DFT results

At the ωB97X-D3(BJ) level, the gas-phase addition Ta((CH3)3CN)(N(CH3)2)3 + SiH4 → TaH(SiH3NC(CH3)3)(N(CH3)2)3 shows a Ta Hirshfeld charge (product) of 0.61 e and a Si Hirshfeld charge (product) of 0.32 e.